amorphous InGaZnO4 (cooled at 270 K/ps), O atom (neighbours Ga at 1.86 Å (which has 4 O), Ga at 1.93 Å (3 O), Zn at 2.06 Å (5 O), In at 2.51 Å (5 O); 2.58 Å from the defect) at an O vacancy holding one H (charge +1; as H on metal; the missing O was bonded to 2 In, 1 Ga and 1 Zn; nearest metals Ga at 1.8 Å, Zn at 2.2 Å, In at 2.6 Å, In at 2.8 Å and Ga at 3.3 Å) / LAK on r²SCAN geometries (remark: such values missed their lab check; a learned potential made the glass) / oxygen-17 quadrupolar coupling C_Q: 2.65 MHz / electric field gradient asymmetry parameter: 0.53